DFT results

Ru-for-Si substitution at the Si-terminated CoSi₂(111)/Ta-terminated TaN(0001) (WC-type) CSL interface, A = 0.86 nm² per solute, coincidence lattice of 7:12 surface meshes, azimuthal rotation 10.9°, TaN strained by -2.2% and -2.2%; DFT-r2SCAN (remark: not checked against measurements; an idealized interface, with no sites tried inside the TaN; may depend strongly on the coverage; the conductor would break within itself first); substitutional-solute segregation energy to the CoSi₂ fracture surface from bulk CoSi₂ (negative for favorable segregation): -0.79 eV
substitution of Si by Mg at the coincidence interface formed by the Si-terminated (111) surface of CoSi₂ and the (0001) surface of β-Si₃N₄, A = 0.49 nm² per solute, coincidence lattice of 4:1 surface meshes, azimuthal rotation 0°, Si₃N₄ strained by -1.2% and -1.2%; DFT-r2SCAN (remark: not checked against measurements; an idealized interface, with no sites tried inside the Si3N4; depends on the coverage, as the cell is narrow; the fracture surfaces are metastable; includes a transfer of charge that parted faces wouldn't have); bulk-to-surface segregation energy (substitutional in CoSi₂ to the Si₃N₄ fracture face, negative when the surface is preferred): -1.54 eV